D022 Pd3Ta / DFT (PBE) / theoretical bandgap: 0.00 eV
C2Mg3N4O (space group P-3m1) / r2SCAN meta-GGA / density ρ: 2.71 g/cm³ / formation energy ΔEcp relative to the most competing phases: 28 meV per atom / cohesive energy: 5.41 eV atom⁻¹
AuSTl (space group Pmma) / r²SCAN+rVV10 / formation enthalpy: -0.29 eV atom⁻¹
Fe2Ge2Y (space group I4/mmm), double counting: fixed, kelvin: 600 / PBEsol+DMFT at 600 K with a fixed double counting / spectral weight on magnetic ions normalised to the total at the poorer edge of the DMFT energy gap, assigned 0 if there is no gap or a broad band sets it: 0.0 %